{"formula": "monoclinic Ga2O3", "case": "vacancy–Ca complex (V_O–Ca_Ga), on the Ga site with 4 O neighbours at a mean 1.84 Å and the O site with 3 Ga neighbours at a mean 1.91 Å, net spin 1 μB at charge +2 and 0 μB at charge +1, in a metastable form at charge +1", "xc": "DD-r2SCAN", "(2+/+) level relative to the valence band maximum [eV]": 1.30, "(2+/+) level's depth below the conduction band minimum [eV]": 4.24}
{"formula": "4H-SiC", "sg": "P63mc", "case": "Sc on Si's site next to Sc on Si's site, on the quasi-cubic site of Si and the quasi-cubic site of Si, net spin 0 μB at charge 0 and 1 μB at charge -1, in a metastable form at charge -1", "xc": "HISS", "remark": "the spin is unsure; may be a broken-symmetry spin state; this method missed its lab check", "(0/-) level relative to the valence band maximum [eV]": 0.77, "(0/-) level's depth below the conduction band minimum [eV]": 2.91}
{"formula": "monoclinic HfO2", "sg": "P21/c", "case": "Ca on Hf's site next to interstitial H, net spin 0 μB at charge +1 and 1 μB at charge 0, in a metastable form at charge 0", "xc": "DD-r2SCAN", "remark": "one charge is never the lowest (negative U)", "(+/0) level relative to the valence band maximum [eV]": 1.41, "(+/0) level's depth below the conduction band minimum [eV]": 5.17}
{"formula": "alpha-quartz O2Si", "case": "S–Mg complex (S_O–Mg_Si), in its lowest form at each charge", "xc": "r2SCAN meta-GGA", "remark": "not checked against measurements", "(0/-) level relative to the valence band maximum [eV]": 2.95, "rate of change with pressure of ET − EV for the (0/-1) level [meV/GPa]": 82, "pressure coefficient of the depth of the (0/-1) charge transition level below the conduction band edge [meV/GPa]": 12}